Simulation summary

r2SCAN+rVV10 predicts that the band of the symmetric O-C stretch of CH bonded to two O (one mode per cell) at the reacting site after the step O-Ru(C5H5)* + HCOOH → O-Ru(O2CH)* + CpH (earlier: RuCp2 binds at O-H and loses Cp as CpH) on α-cristobalite SiO2(101) with 4.9 single silanols per nm² (1.6 nm² cell) (remark: such values missed their lab check in r2SCAN+rVV10; the product may have lower forms) has a harmonic wavenumber of 1365 cm-1 and a harmonic wavenumber after deuteration (H → D) of 1328 cm-1.